Computed values

Ti3CrN4 [Pmmm, #47] by r2SCAN meta-GGA -> average DOS within approximately ±0.4 eV of the Fermi level 0.413 states/eV per atom, DOS spin polarization near EF 7.09 %, maximum site-projected spin moment 2.513 μB
RhZn2Ga [P6_3/mmc, #194] by PET-MAD-S 1.6 (machine-learned potential) -> formation enthalpy -0.40 eV/atom
ZrTiB4 [P6/mmm, #191], (11-20) slab, 9.3 Å film by GAM -> theoretical bandgap energy 0.00 eV
CrB-type YGe [Cmcm, #63], (100) slab, 6.4 Å film by r2SCAN meta-GGA -> specific surface energy 1.63 J m⁻²
Au2Cu3 [R-3m], neutral Au vacancy, 35-atom cell by r2SCAN meta-GGA -> mean outward relaxation of the nearest neighbours around the defect -0.058 Å, maximum host-atom displacement Δr_max 0.245 Å
Cd2Hg4Se5S [P1, #1] by r2SCAN meta-GGA -> density 6.981 g/cm³, average nearest-neighbor distance 2.622 Å, lattice constant a 7.507 Å, b 7.508 Å, unit cell dimension c 7.519 Å, mean interatomic distance between selenium and its 4 nearest neighbouring atoms 2.671 Å
roquesite (copper indium sulfide), Rh dopant on a Cu site, 1 in 8 by SOGGA11 (remark: doubtful: the moment doesn't fit the electron count, so bands are partly filled on this k-mesh) -> total magnetic moment per cell 1.091 μB, maximum site-projected spin moment 0.586 μB
Cd4ZnSe2S3 [P1, #1] by PET-OMat-S (machine-learned potential) -> volume 26.2 Å3/atom
CaCoNi2Ga4 [R-3m, #166], (11-20) slab, 10.0 Å film by r2SCAN meta-GGA -> work function φ 4.26 eV
HfZr2Se2Te4 [Cm], sheet, 1 layer by r2SCAN meta-GGA (remark: doubtful: it includes the strain energy of another functional's geometry) -> formation enthalpy -1.19 eV/atom
Na2O [P42/mnm] by GGA-PBEsol -> theoretical bandgap energy 1.04 eV
CsAuSe3 [C2/c, #15], (001) slab, 3.5 Å film by BLYP -> theoretical lowest direct bandgap 2.056 eV
Y6Sb5Se [C2/m, #12], (010) slab, 19.2 Å film by MACE-MPA-0 (machine-learned potential) -> specific surface energy 1.04 J m⁻²
CuBiHfS4 [Imma, #74], Zr dopant on a Hf site, 1 in 4 by AM05 (remark: doubtful: it includes the strain energy of another functional's geometry) -> substitution energy E_sub 0.00 eV
MgCdTeSe [Cc, #9] by r2SCAN meta-GGA -> speed of sound (shear waves, polycrystal) 1.803 km s⁻¹, θD from the mean sound velocity 192.4 K
BaMoO4 (barium molybdate) [P2_1/m, #11], (001) slab, 7.5 Å film by HISS+SOC -> theoretical bandgap energy 6.68 eV [measured: bulk BaMoO4 (scheelite, I41/a): optical gap 4.47 eV (powder, ball-milled 30 min at 850 rpm, crystallite size 27 nm, UV-Vis absorption)]